DFT results

formula & symmetry & theory & result \\
\hline
Pu2Zr2O7 & Fd-3m & r2SCAN & magnetic moment at the Pu site 4.38 Bohr magnetons \\
plutonium telluride & Pm-3m, #221 & r2SCAN+rVV10 & magnetic moment at the Pu site 5.47 Bohr magnetons; magnetic moment at the Te site -0.11 Bohr magnetons \\